rev-vdW-DF2 run on the reaction SiH2I2* → SiHI2* + H* on Si-terminated CoSi2(111) precovered with 3.6 CO per nm², 1.12 nm² cell finished: stretched Si-H bond length in the TS geometry (bond breaking) = 1.70 Å, transition-state imaginary-mode wavenumber with immobile slab atoms, sign dropped = 525 1/cm, net Bader charge of the adsorbate at the transition state = -0.19 e, zero-point energy correction to the forward activation energy = -0.09 eV
rev-vdW-DF2 run on dissociation of adsorbed SiHCl3 into adsorbed SiCl3 and H on the I-covered, Si-terminated TaSi2(10-12) surface (6.5 I nm⁻²), 1.53 nm² cell (remark: the barrier may be too high, as the path starts above the reactants' lowest state; the surface itself rearranges; the layer rearranges into a higher form than its reference, and a lower one may exist; the search may have missed a lower arrangement of the layer) finished: stretched Si-H bond length in the TS geometry (bond breaking) = 1.69 Å, transition-state imaginary-mode wavenumber with immobile slab atoms, sign dropped = 194 1/cm, net Bader charge of the adsorbate at the transition state = -0.37 e, zero-point energy correction to the forward activation energy = -0.07 eV
rev-vdW-DF2 run on Si2H6* + Cl* → SiH3SiH2* + HCl* on Ni/Si-terminated NiSi(111) with 6.9 Cl·nm⁻² preadsorbed, 1.16 nm² cell (remark: the surface itself rearranges) finished: stretched Si-H bond length in the TS geometry (bond breaking) = 1.97 Å, H-Cl separation at the saddle point for the nascent bond = 1.57 Å, transition-state imaginary-mode wavenumber with immobile slab atoms, sign dropped = 768 1/cm, net Bader charge of the adsorbate at the transition state = -0.20 e, zero-point energy correction to the forward activation energy = -0.12 eV
rev-vdW-DF2 run on the reaction Si2H6* → SiH3SiH2* + H* on Rh(211) precovered with 1.7 hfac per nm², 1.78 nm² cell, hfac: hexafluoroacetylacetonate (remark: the layer has a lower arrangement that the search missed; the search may have missed a lower arrangement of the layer; the saddle is mainly another motion than the bond's breaking) finished: stretched Si-H bond length in the TS geometry (bond breaking) = 1.63 Å, transition-state imaginary-mode wavenumber with immobile slab atoms, sign dropped = 86 1/cm, net Bader charge of the adsorbate at the transition state = 0.25 e, zero-point energy correction to the forward activation energy = 0.00 eV
rev-vdW-DF2 run on dissociation of adsorbed SiH3N(CH3)2 into adsorbed SiH2N(CH3)2 and H on F-covered, Si-terminated tetragonal WSi2(112) (14.5 F nm⁻²), 1.24 nm² cell (remark: the layer has a lower arrangement that the search missed; the surface itself rearranges; the layer rearranges into a higher form than its reference, and a lower one may exist; may include a further rebuilding of the surface) finished: stretched Si-H bond length in the TS geometry (bond breaking) = 1.81 Å, transition-state imaginary-mode wavenumber with immobile slab atoms, sign dropped = 765 1/cm, net Bader charge of the adsorbate at the transition state = -0.24 e, zero-point energy correction to the forward activation energy = -0.11 eV
rev-vdW-DF2 run on reaction SiH3N(CH3)2* → SiH2N(CH3)2* + H* on Si-terminated IrSi(011) (axes b < a < c) precovered with 7.6 Cl per nm², 1.57 nm² cell (remark: the layer rearranges into a higher form than its reference, and a lower one may exist) finished: stretched Si-H bond length in the TS geometry (bond breaking) = 1.61 Å, transition-state imaginary-mode wavenumber with immobile slab atoms, sign dropped = 51 1/cm, net Bader charge of the adsorbate at the transition state = 0.05 e, zero-point energy correction to the forward activation energy = 0.06 eV
rev-vdW-DF2 run on decomposition of adsorbed SiH3Cl to adsorbed SiH2Cl and adsorbed H on silicon-terminated NiSi2(111) with 15.6 preadsorbed silicon atoms per square nanometer, 1.15 nm² cell finished: stretched Si-H bond length in the TS geometry (bond breaking) = 1.75 Å, transition-state imaginary-mode wavenumber with immobile slab atoms, sign dropped = 256 1/cm, net Bader charge of the adsorbate at the transition state = -0.33 e, zero-point energy correction to the forward activation energy = -0.09 eV
rev-vdW-DF2 run on SiH2I2* → SiHI2* + H* on the Ni-terminated δ-Ni2Si(100) surface (b < a < c setting) with 13.4 Si/nm² preadsorbed, 1.05 nm² cell (remark: the surface itself rearranges) finished: stretched Si-H bond length in the TS geometry (bond breaking) = 1.70 Å, transition-state imaginary-mode wavenumber with immobile slab atoms, sign dropped = 218 1/cm, net Bader charge of the adsorbate at the transition state = -0.29 e, zero-point energy correction to the forward activation energy = -0.11 eV